Computed values

Ga2Ge2O7 in P21/c / a search for surface states (r2SCAN) / computed surface band gap: 2.94 eV
copper aluminum telluride in Pmc21 / a search for surface states (r2SCAN+rVV10) / computed surface band gap: 1.24 eV
Mg2Al2GeTe3 in P21, face: (1 0 0) / a search for surface states (r2SCAN) / computed surface band gap: 1.26 eV
beta-strontium orthosilicate in P21/c, face: (1 0 0) / a search for surface states (r2SCAN) / computed surface band gap: 4.02 eV